Within PBEsol, MoWSi4 (Cmmm) is found to have a formation energy of -0.53 eV/atom.